{"formula": "Si2CGe", "sg": "Pmn21", "case": "(100) surface, 9.9 Å film", "xc": "PBE+D3", "ionization energy [eV]": 4.85}
{"formula": "MgSn5O6", "sg": "Cm", "case": "sheet, 1 layer", "xc": "PBE+D3(BJ)", "remark": "doubtful", "ionization energy [eV]": 5.31}